Computed values

At the optB88-vdW//rev-vdW-DF2 level, the surface reaction Cp_ad → cyclo[CCHCHCHCH]_ad + H_ad on RuAl(110) terminated by Al and Ru (remark: the same calculation in rev-vdW-DF2 missed its lab check) shows an activation barrier relative to the adsorbed reactant of 0.61 eV. According to RPBE//rev-vdW-DF2, bond cleavage in CH<sub>3</sub>CH(CH<sub>3</sub>)OH* to yield CH<sub>3</sub>C(CH<sub>3</sub>)OH* and H* on Ru(0001) with an acetylacetonate adlayer of 2.5 ligands nm⁻² (1.59 nm² cell, acac: acetylacetonate) (remark: the barrier may be too high, as the path starts above the reactants' lowest state; the clean surface's cell may differ in width) has a ΔE<sub>TS</sub> relative to the clean surface (gas-phase reference for both) of 0.30 eV. At the transition-state theory on rev-vdW-DF2 with r2SCAN+rVV10's prefactor level, an isolated Hf adatom on NH-terminated TiN(111) (1 ML NH on the sites of the next N layer) (remark: the same calculation in r2SCAN+rVV10 missed its lab check on barriers; the adatom is metastable, as it's lower once it enters or rearranges the surface; it has partly or wholly broken a bond of the surface; an idealized termination) shows a Γ<sub>hop</sub> per path in the easiest direction at 25 °C of 3e-13 s⁻¹, a Γ<sub>hop</sub> per path in the easiest direction at 100 °C of 3.5e-08 s⁻¹, a Γ<sub>hop</sub> per path in the easiest direction at 250 °C of 0.021 s⁻¹ and a Γ<sub>hop</sub> per path in the easiest direction at 400 °C of 33 s⁻¹. According to HSE, a pair made of a N-for-O substitution and interstitial H in HfO<sub>2</sub> [Pca2<sub>1</sub>] (charge -1, spin 1/2, on the O site with 3 Hf at a mean 2.10 Å, about C1 symmetry, nucleus: Hf with 7 O at 2.06 to 2.26 Å, with the most spin) (remark: this charge is never the stable one; the electron may be partly the host's own) has a net spin within the atom's Voronoi cell of 0.258 electrons, a l = 0 projected spin population in the atom's PAW sphere of 0.002 electrons, a local p-channel spin population (PAW-sphere projection) of 0.005 electrons and a N<sub>d</sub>↑ − N<sub>d</sub>↓ in the atom's PAW sphere of 0.210 electrons. According to HSE, a pair made of an Al-for-Hf substitution and a La-for-Hf substitution in ordered Hf<sub>0.5</sub>Zr<sub>0.5</sub>O<sub>2</sub> [Pc] (an ordered alloy, in its lowest form at each charge) (remark: not checked against measurements) has a change in defect formation energy at -1.5% volumetric strain under hydrostatic deformation, charge state -2, Fermi level at the VBM of 200 meV, a change in defect formation energy at +1.5% volumetric strain under hydrostatic deformation, charge state -2, Fermi level at the VBM of -203 meV, a formation enthalpy change of the defect in charge state -2 with -2% equibiaxial strain in the (001) plane, Fermi energy at the valence-band edge of 236 meV, a formation enthalpy change of the defect in charge state -2 with +2% equibiaxial strain in the (001) plane, Fermi energy at the valence-band edge of -351 meV, a strain-induced shift in formation energy for charge state q = -2 with E<sub>F</sub> at the valence band maximum, uniaxial stress along [100], ε = -1% of -1 meV and a strain-induced shift in formation energy for charge state q = -2 with E<sub>F</sub> at the valence band maximum, uniaxial stress along [100], ε = +1% of -12 meV. At the PBEsol on HSE06 geometries level, a pair made of a Si-for-Al substitution and an Al monovacancy in wurtzite AlN [P6<sub>3</sub>mc] (charge -1, spin 1/2, about C1 symmetry, nucleus: Si with 4 N at 1.68 to 1.81 Å, part of the defect, 5.02 Å from the atom with the most spin) (remark: the isotropic part lacks core polarization) shows an isotropic hyperfine constant a(²⁹Si) of -0.49 MHz and an axial component b of the ²⁹Si hyperfine tensor (A∥ = a + 2b) of -0.16 MHz. According to PBEsol on r2SCAN geometries, an Os-for-N substitution in NNb<sub>2</sub> [P-31m] (the lowest of the inequivalent sites) (remark: not checked against measurements) has a defect formation energy of dissolved Os, chemical potentials set by bulk Os and N<sub>2</sub> of 7.87 eV. At the HSE06-D3(BJ)//r2SCAN+rVV10 level, the etch step (*N)2SiF2 + HF(g) + H2O(g) → (*N)SiF3 + *NH + H2O(g) (HF breaking the Si-N back bond, with H2O as the proton's relay; once the site has reacted with 1 HF; the site also has a dative bond to *NH2) on β-phase Si<sub>3</sub>N<sub>4</sub> (0001) surface functionalized with fluorine at 6.0 atoms/nm² and NH at 6.0 groups/nm² (1.50 nm² cell) (remark: one edge is a state of the slab's back; other bonds change too) shows a theoretical band gap E<sub>g</sub> of the thin slab after reaction (surface states included, any gas-phase product removed) of 4.99 eV, a highest occupied energy level of the slab relative to vacuum after the reaction step and removal of any gaseous product of -7.04 eV and a lowest unoccupied eigenvalue of the reacted slab, referenced to the vacuum level, with no gas-phase products present of -2.05 eV. According to rev-vdW-DF2 on r2SCAN+rVV10 geometries, one Ga atom on free-standing monolayer 1H-WS2 with two neighbouring S vacancies in the upper face (remark: the same calculation in r2SCAN+rVV10 missed its lab check) has an adsorption energy at the most stable site, relative to the isolated atom (positive = bound) of 2.21 eV, an energy at the top of the pass-through barrier, relative to the atom far from the sheet of 1.95 eV, a most favourable site energy, adatom on the perfect sheet taken as zero of -1.32 eV and an energy change from an adatom on the pristine sheet to the transition state for crossing the sheet of 2.83 eV. At the HSE06 on r2SCAN geometries level, an O atom (bonded to 2 In and 2 Ga at 1.83 to 2.39 Å) in amorphous phase of InGaZnO<sub>4</sub> (3 K/ps quench) (defect-free, quenched sample 6) (remark: such values missed their lab check; a learned potential made the glass) shows a ¹⁷O quadrupolar coupling constant C_Q of -3.37 MHz. According to HSE, a pair made of a Sc-for-Mg substitution and an O monovacancy in B1 MgO (charge 0, spin 1/2, about C2v symmetry, nucleus: O with 5 Mg at 2.07 to 2.11 Å and 1 Sc at 2.25 Å, 2.25 Å from the atom with the most spin) has a smallest-magnitude principal value of the ¹⁷O hyperfine tensor of 2.09 MHz, a ¹⁷O principal hyperfine coupling constant (middle by magnitude) of 2.50 MHz, a principal component of A(¹⁷O) with the largest absolute value of -3.08 MHz and a core-polarization contribution to the ¹⁷O isotropic hyperfine coupling constant of 0.81 MHz. At the ωB97M-V/C-PCM//B3LYP-D4 level, the oxidation of the Si–Ge bond in SiGe (modeled by the cluster SiH<sub>3</sub>-GeH<sub>3</sub>) by H<sub>2</sub>O<sub>2</sub> combined with HF in aqueous solution (3 further explicit waters, etchant at 1 mol/L, its parts already together, multistep oxidation) (remark: this method missed its lab check) shows a ΔG<sub>RC</sub> relative to isolated reactants (T = 25 °C) of 34.2 kJ/mol, a free energy ΔG of the reaction intermediate referenced to infinitely separated reactants (adduct, 25 °C) of 114.5 kJ/mol, a relative free energy of TS2 with respect to the isolated reactants (Ge-O formation, Si-Ge and O-O bond cleavage, transfer of 2 H, at 25 °C) of 138.8 kJ/mol and a relative Gibbs energy of the post-reaction complex (25 °C, separated reactants as zero) of -402.6 kJ/mol. At the RPBE//rev-vdW-DF2 level, the reaction I2* → 2 I* on Al/Ni-terminated NiAl(110) (remark: no saddle, as the path falls straight to the products; a reactant or product has no intact minimum) shows a peak energy of the proposed reaction pathway with respect to the gaseous reactant of -0.76 eV. At the RPBE//r2SCAN+rVV10 level, the etch step *CoCl + *Cl → CoCl2(g) (the Co is an adatom, and takes Cl from the terrace) on Co(0001) with a terrace Cl coverage of 4.8 nm⁻² (0.84 nm² cell) (remark: not checked against measurements; a lower path may exist; the saddle may be that of another motion) shows a barrier height of 0.22 eV and an energy barrier of the back reaction from the adsorbed products of 0.13 eV. At the r²SCAN level, an As dangling bond (backed by two Ga) near the interface of Al2O3 on As-terminated GaAs(001) (0.7 Å into the GaAs from interface 1, the upper As-terminated (001) face of GaAs against Al2O3, total charge 0, reaction: among the atoms of As• + HCl, a step that breaks Cl-H and forms As-H and Al-Cl) (remark: one path at one site in one model; a more direct path may be much lower; not checked against measurements) shows a forward activation energy of 0.18 eV. At the r²SCAN level, interstitial H near the interface of HfO2/SiO2 on Si(001) (1.4 Å into the amorphous SiO2 from interface 1, the upper (001) face of Si against SiO2, bonded to 2 Si at charge +1, bonded to 1 Si at charge -1) (remark: one site in one model; its rebonding leaves an atom further out short of a bond; its depth differs with its charge; the same calculation in HSE06 missed its lab check) shows a thermodynamic transition level ε(+1/0) relative to the Si valence band maximum of 0.29 eV. At the rev-vdW-DF2//r2SCAN+rVV10 level, the etch step *ReF4 + *F → ReF5(g) (the Re is an adatom, and takes F from the terrace) on Re(0001) with a terrace F coverage of 3.8 nm⁻² (1.05 nm² cell) (remark: not checked against measurements) shows a barrier height of 0.88 eV and an energy barrier of the back reaction from the adsorbed products of 0.03 eV. According to r2SCAN on r2SCAN+rVV10 geometries, a C atom (in C4H11NSi; bonded to 2 H, N and C) of reacted SiH3(NEt2) (split into C4H11NSi (on Mo) and 2 × H (on Mo)) on bare Mo(110) surface (coverage 0.89 per nm²) (remark: other products may be lower) has an atoms-in-molecules (AIM) charge on C in the ground state of 0.33 e, a Q<sub>Bader</sub> of C (final state, incl. core-hole charge) of -0.76 e and a number of electrons gained by the adsorbate on core-hole formation from Bader analysis, which overestimates the charge transfer of 0.59. At the r2SCAN ΔSCF on r2SCAN+rVV10 geometries level, a C atom (in C4H10GaO; bonded to 2 H, C and Ga) of the adsorbed product of the step O-GaEt2* + N2O → O-GaEt(OEt)* + N2 (earlier: GaEt3 binds at O-H and loses Et as C2H6) on (010)-oriented β-Ga<sub>2</sub>O<sub>3</sub> with a hydroxylated surface (terminal OH: 5.8 × 10¹⁴ cm⁻², bridging OH: 5.8 × 10¹⁴ cm⁻²) (coverage 0.73 per nm²) (remark: its lab check passed, but had no case like this; the product may have lower forms) shows a C 1s binding energy (referenced to the vacuum level of the adsorbate-free surface, calibrated to one measured line) of 289.66 eV. According to r2SCAN + dilute-defect thermodynamics, Al6Re [Cmcm] (0.2 at.% excess Al) (remark: this method missed its lab check on diffusion in compounds; a lower path may exist) has an effective activation energy for Re interstitial-mediated diffusion along the a axis at 300 °C (formation + migration) of 5.06 eV. At the G0W0@ωB97X-D3(BJ)//ωB97X-D3(BJ) level, gaseous ScH(NHMe)2 (name: hydridobis(methylamido)scandium) (remark: not checked against measurements) shows a negative of the energy of occupied level 7 relative to vacuum, counted from the highest, degenerate levels grouped of 14.3 eV, a negative of the energy of occupied level 8 relative to vacuum, counted from the highest, degenerate levels grouped of 14.7 eV, a negative of the energy of occupied level 9 relative to vacuum, counted from the highest, degenerate levels grouped of 15.6 eV, a negative of the energy of occupied level 10 relative to vacuum, counted from the highest, degenerate levels grouped of 15.9 eV, a negative of the energy of occupied level 11 relative to vacuum, counted from the highest, degenerate levels grouped of 21.2 eV and a negative of the energy of occupied level 12 relative to vacuum, counted from the highest, degenerate levels grouped of 26.3 eV. According to DD-r2SCAN, a pair made of an As-for-Ge substitution and a Si-for-Ge substitution in tetragonal GeO<sub>2</sub> (in its lowest form at each charge) (remark: not checked against measurements) has a V<sub>rel</sub> (q = +1, E<sub>F</sub> = VBM) of -5.2 Å³, a relaxation volume (charge state +1, electron reservoir at the CBM) of 3.2 Å³, a slope of defect formation energy vs. (001) biaxial tensile strain, charge state +1, Fermi level at VBM of 77 meV/% and a dE^f/dε under [100] uniaxial tension, charge state +1, E<sub>F</sub> = E<sub>V</sub> of 20 meV/%. At the r²SCAN level, a Ga atom (bonded to 4 O; 3.34 Å from the defect) at an O vacancy (charge 0; the missing O was bonded to 2 In and 2 Zn; nearest metals Zn at 1.6 Å, Zn at 1.7 Å, In at 2.0 Å, In at 2.3 Å and Ga at 3.3 Å) in a-InGaZnO (In:Ga:Zn = 5:1:3) (remark: not checked against measurements; a learned potential made the glass; the structure isn't a minimum in HSE06; with the core hole its sign may differ) shows an initial-state chemical shift of the Ga 1s binding energy from its mean in the defect-free film of 0.20 eV and a change in the atom's initial-state Ga 1s binding energy on introducing the defect of -0.01 eV. According to TASK, a P vacancy decorated with H near the interface of a pseudomorphic In<sub>0.5</sub>Ga<sub>0.5</sub>As layer on InP(001) (2.3 Å into the InP from interface 1) (remark: one site in one model; shallow levels aren't counted) has a stable charge state q at E<sub>F</sub> = E<sub>V</sub> (In<sub>0.5</sub>Ga<sub>0.5</sub>As) of 2 e and a stable charge state for the Fermi level at the In<sub>0.5</sub>Ga<sub>0.5</sub>As conduction band minimum of 0.00 e. According to LAK on r2SCAN geometries, a Ga atom (bonded to 4 O; 2.82 Å from the defect) at interstitial H (charge +1; as a hydroxyl; nearest metals Ga at 2.5 Å, In at 2.6 Å, Zn at 2.7 Å, In at 2.8 Å and Ga at 2.8 Å) in a-InGaZnO (In:Ga:Zn = 2:3:1) (remark: such values missed their lab check; a learned potential made the glass; the sign means little, as η is near 1) has a NQCC C_Q for Ga-71 of -21.5 MHz. According to r2SCAN+rVV10 with HSE06 band edges, interstitial N in rhombohedral Bi<sub>2</sub>Te<sub>3</sub> (remark: a lower state may be missing; spin-orbit coupling matters here, and is left out; this method missed its lab check) has a trap level E<sub>t</sub> − E<sub>v</sub> (0/−1) of 0.10 eV and a trap depth E<sub>c</sub> − E<sub>t</sub> (0/−1) of 0.75 eV. At the HSE level, a-HfO<sub>2</sub>/a-InGaZnO<sub>4</sub> interface with a nearby oxygen vacancy (2.0 Å into the amorphous InGaZnO4 from interface 2) (remark: one site in one model; shallow levels aren't counted; a nearby site is lower; a lower state of another sort isn't counted; a lower structure may be missing) shows a stable charge state across the a-InGaZnO<sub>4</sub> band gap of 2 e. According to HSE, an N dangling bond (backed by two Si) with S in place of the N near the interface of Si<sub>3</sub>N<sub>4</sub> on the polar faces of GaN (2.5 Å into the amorphous Si3N4 from interface 2, the N face, (000-1), of GaN against Si3N4) (remark: one site in one model; one charge is only metastable; this method missed its lab check) has a thermodynamic charge transition level ε(0/-1) referenced to the GaN valence band maximum of 4.31 eV and a thermodynamic charge transition level ε(0/-2) referenced to the GaN valence band maximum of 4.26 eV. According to r2SCAN+rVV10, a shorted capacitor of polar (Pca21) Hf0.5Zr0.5O2 (001) between Si-ended CoSi2(001) electrodes (8 cation planes thick, ordered alloy, fluorite-type CoSi2 strained to fit the film, abrupt single-domain model, polarization counted from cubic fluorite, with 1/2 O removed and 1/2 F added for each outermost cation at its top interface, polarized toward the top interface, at the interface that the polarization points toward) (remark: not checked against measurements; the electrode is strained by up to 5.1%) has a maximum vertical offset Δz of the film's O from its outermost cations (positive toward the electrode) of 0.60 Å. At the r2SCAN on HSE06 geometries level, a pair made of Al at a substitutional site and O at a substitutional site in diamond (C) (charge -2, spin 1/2, about C1 symmetry, nucleus: C with 3 C at 1.48 to 1.49 Å, with the most spin) (remark: in a test radical the isotropic part was over 25% off the all-electron value) shows a carbon-13 contact hyperfine coupling of 215 MHz and a dipolar part of the ¹³C hyperfine interaction, (A∥ − A<sub>iso</sub>)/2 of 73.3 MHz. At the r²SCAN level, near-interface V_O in a Hf<sub>0.5</sub>Zr<sub>0.5</sub>O<sub>2</sub>/SiO<sub>2</sub>/Si(001) heterostructure (2.6 Å into the amorphous SiO2 from interface 4, the lower (001) face of Si against SiO2, at a site bonded to 2 Si, Fermi level at the VBM of Si, against O2 molecules) (remark: one site in one model; includes a wider rearrangement of the stack; not converged with the cell's size; not checked against measurements) shows an E<sub>form</sub>(q = +2) of 6.10 eV and an E<sub>form</sub>(q = 0) of 5.72 eV. According to TASK on r2SCAN geometries, diamond (Fd-3m) with Ge on 0.781% of the C sites (1.4×10²¹ cm⁻³) (periodic array of neutral dopants, at the undoped r2SCAN lattice, no spin-orbit coupling) (remark: the same calculation in HSE06 missed its lab check) has a theoretical change in the gap between the host-like VBM and CBM on doping of -0.124 eV.